Computed values

C3 Si2 Ti1 (P3m1), on the lattice of TaSi2C3 by evGW0@r²SCAN → theoretical direct gap E$_g$,dir 1.987 eV
F6 Ni1 Rb1 Sb1 (P3) by PBEsol+DMFT → highest long-lived on-site d-electron moment in the paramagnetic (PM) phase 1.932 μ_B, max. instantaneous d moment 1.949 μ_B